Ce on the Ga site (Ce_Ga) in β-Ga2O3 (space group No. 12) (octahedral Ga site, +1 charge state, free-carrier scattering neglected, defect concentration 1×10²⁰ cm⁻³) was studied in HSE06 (partly with r2SCAN force constants) + T-matrix and Boltzmann transport (remark: the same calculation in r2SCAN missed its lab check on dopants that give free carriers; the longest shear waves are probably too slow), where its mean inverse phonon lifetime at 1 THz from the defect mass difference alone equals 0.089 ns⁻¹.
Ti on the Ga site (Ti_Ga) in rhombohedral zinc indium gallium oxide ZnInGaO4 (space group No. 160) (ordered host, 1×10²⁰ defects per cm³ in charge state +1, excluding free-carrier scattering) was studied in r2SCAN + T-matrix and Boltzmann transport (remark: this method missed its lab check on dopants that give free carriers; the real, disordered material conducts heat much less well), where its mean inverse phonon lifetime at 1.5 THz from the defect mass difference alone equals 0.052 ns⁻¹.
Within PBEsol (partly with r2SCAN force constants) + T-matrix and Boltzmann transport, Sr on the In site (Sr_In) in indium phosphide InP (q = -1, n_def = 1 × 10²⁰ cm⁻³, no scattering by free carriers) (remark: the same calculation in r2SCAN missed its lab check on dopants that give free carriers) is found to have a mean inverse phonon lifetime at 0.5 THz from the defect mass difference alone of 0.0034 ns⁻¹, a mean inverse phonon lifetime at 1 THz from the defect mass difference alone of 0.077 ns⁻¹, a mean inverse phonon lifetime at 1.5 THz from the defect mass difference alone of 0.91 ns⁻¹, a mean inverse phonon lifetime at 2 THz from the defect mass difference alone of 6.7 ns⁻¹ and a mean inverse phonon lifetime at 3 THz from the defect mass difference alone of 2.4 ns⁻¹.
Within PBEsol (partly with r2SCAN force constants) + T-matrix and Boltzmann transport, F on the C site (F_C) in zinc-blende SiC (charge state +2, 1 unpaired electron, free-carrier scattering neglected, defect concentration 1 × 10²⁰ cm⁻³) (remark: the same calculation in r2SCAN missed its lab check on dopants that give free carriers; leaves out scattering by the defect's spin or reorientation; from a small supercell, whose images affect the defect strongly; rough, as an atom is too loosely held to be harmonic) is found to have a mean inverse phonon lifetime at 2 THz from the defect mass difference alone of 0.0047 ns⁻¹, a mean inverse phonon lifetime at 3 THz from the defect mass difference alone of 0.025 ns⁻¹, a mean inverse phonon lifetime at 4 THz from the defect mass difference alone of 0.089 ns⁻¹, a mean inverse phonon lifetime at 6 THz from the defect mass difference alone of 0.60 ns⁻¹, a mean inverse phonon lifetime at 8 THz from the defect mass difference alone of 3.0 ns⁻¹ and a mean inverse phonon lifetime at 12 THz from the defect mass difference alone of 2.2 ns⁻¹.
Within r2SCAN + T-matrix and Boltzmann transport, W on B's site in zinc-blende BP (space group F-43m) (neutral, 1 unpaired electron, 1e20 defects/cm³) (remark: this method missed its lab check; leaves out scattering by the defect's spin or reorientation; rough, as its electronic state depends on the k-points; the force constants are rough; sensitive to a small gap between the defect's levels) is found to have a mean inverse phonon lifetime at 1.5 THz from the defect mass difference alone of 1.5 ns⁻¹, a mean inverse phonon lifetime at 2 THz from the defect mass difference alone of 6.7 ns⁻¹, a mean inverse phonon lifetime at 3 THz from the defect mass difference alone of 150 ns⁻¹, a mean inverse phonon lifetime at 4 THz from the defect mass difference alone of 660 ns⁻¹, a mean inverse phonon lifetime at 6 THz from the defect mass difference alone of 78 ns⁻¹ and a mean inverse phonon lifetime at 8 THz from the defect mass difference alone of 69 ns⁻¹.
Within r2SCAN + T-matrix and Boltzmann transport, N on the O site (N_O) in zinc oxide ZnO (1 × 10^20 defects per cm^3, each with charge +1 and 2 unpaired electrons, no phonon scattering by free carriers) (remark: this method missed its lab check on dopants that give free carriers; leaves out scattering by the defect's spin or reorientation; the longest shear waves are probably too slow; sensitive to a small gap between the defect's levels) is found to have a mean inverse phonon lifetime at 0.5 THz from the defect mass difference alone of 1.1e-05 ns⁻¹ and a mean inverse phonon lifetime at 1 THz from the defect mass difference alone of 0.00016 ns⁻¹.